Within r²SCAN, Ca3Zn8Ga3 [#71] is found to have a mean Bader charge (Ca) of 1.36 e, a mean Bader charge (Zn) of -0.36 e and a mean Bader charge (Ga) of -0.39 e.
Ba4Sb2N [#139] was studied in r²SCAN+rVV10, where its mean Bader charge (Ba) equals 1.30 e, its mean Bader charge (Sb) equals -1.83 e and its mean Bader charge (N) equals -1.53 e.
NaPuI4 [#12] was studied in r²SCAN+rVV10, where its mean Bader charge (Na) equals 0.86 e, its mean Bader charge (Pu) equals 1.76 e and its mean Bader charge (I) equals -0.66 e.
TlMnScTe3 [#63] was studied in r²SCAN+rVV10, where its mean Bader charge (Tl) equals 0.53 e, its mean Bader charge (Mn) equals 0.85 e, its mean Bader charge (Sc) equals 1.69 e and its mean Bader charge (Te) equals -1.02 e.
C8H2Cl2O4Zn [P21/c] was studied in r²SCAN+rVV10, where its mean Bader charge (Zn) equals 1.44 e, its mean Bader charge (H) equals 0.10 e, its mean Bader charge (C) equals 0.48 e, its mean Bader charge (O) equals -1.27 e and its mean Bader charge (Cl) equals -0.20 e.
Within r²SCAN, InNbF6 [#166] is found to have a mean Bader charge (In) of 0.99 e, a mean Bader charge (Nb) of 3.14 e and a mean Bader charge (F) of -0.69 e.
Within r²SCAN, CsLiCdP2O7 [#26] is found to have a mean Bader charge (Cs) of 0.91 e, a mean Bader charge (Li) of 0.90 e, a mean Bader charge (Cd) of 1.41 e, a mean Bader charge (P) of 3.86 e and a mean Bader charge (O) of -1.56 e.
Ba2Sr6IrPt [#225] was studied in r²SCAN, where its mean Bader charge (Ir) equals -2.93 e and its mean Bader charge (Pt) equals -2.48 e.
KCO2N6 [P-1] was studied in r²SCAN, where its mean Bader charge (K) equals 0.90 e, its mean Bader charge (C) equals 1.08 e, its mean Bader charge (O) equals -0.57 e and its mean Bader charge (N) equals -0.14 e.
Within r²SCAN, Na5GeP3 [#14] is found to have a mean Bader charge (Na) of 0.81 e, a mean Bader charge (Ge) of 0.62 e and a mean Bader charge (P) of -1.56 e.
Mg2Ag5In [#55] was studied in r²SCAN, where its mean Bader charge (Mg) equals 1.57 e, its mean Bader charge (Ag) equals -0.62 e and its mean Bader charge (In) equals -0.03 e.
KRu2O8 [C2/m] was studied in r²SCAN, where its mean Bader charge (K) equals 0.91 e, its mean Bader charge (Ru) equals 2.35 e and its mean Bader charge (O) equals -0.70 e.
Sr7Al10 [#166] was studied in r²SCAN, where its mean Bader charge (Sr) equals 1.21 e and its mean Bader charge (Al) equals -0.85 e.
LaScSn [I4/mmm] was studied in r²SCAN, where its mean Bader charge (La) equals 1.26 e, its mean Bader charge (Sc) equals 0.98 e and its mean Bader charge (Sn) equals -2.24 e.
Mg9InAl2 [#123] was studied in r²SCAN, where its mean Bader charge (Mg) equals 1.19 e, its mean Bader charge (In) equals -3.16 e and its mean Bader charge (Al) equals -3.79 e.
Within r²SCAN+U, Tl2PbNiF6 [Pmmn] is found to have a mean Bader charge (Tl) of 0.87 e, a mean Bader charge (Pb) of 1.59 e, a mean Bader charge (Ni) of 1.49 e and a mean Bader charge (F) of -0.80 e.